Calculated properties

[r2SCAN+U] La2CuFeO6 in R-3: formation energy per atom = -2.60 eV per atom
[r2SCAN+U+rVV10] Mn2BaO4 in P21/c: formation energy per atom = -2.38 eV per atom
[DFT-HSE06] wurtsalt ZrZnN2 in P3m1: formation energy per atom = -1.02 eV per atom
[DFT-r2SCAN] Cs3SbS2F4 in P1: formation energy per atom = -2.13 eV per atom
[DFT-r2SCAN] GdNiC2 in Cc: formation energy per atom = -0.37 eV per atom
[r2SCAN+rVV10] VO(OH) in Cmc21: formation energy per atom = -2.08 eV per atom
[r2SCAN+rVV10] CuFe2Se4 in Pban: formation energy per atom = -0.28 eV per atom
[r2SCAN+rVV10] Ca(HSO4)2·H2O in C2: formation energy per atom = -1.66 eV per atom
[DFT-r2SCAN] NiSn2 in Fm-3m: formation energy per atom = -0.13 eV per atom
[r2SCAN+rVV10] Ca(OH)2·H2O in Pmc21: formation energy per atom = -1.68 eV per atom
[DFT-r2SCAN] FeCrScSi2 in Pbcm: formation energy per atom = -0.51 eV per atom
[DFT-r2SCAN] Pb3PtBa in I4mm: formation energy per atom = -0.58 eV per atom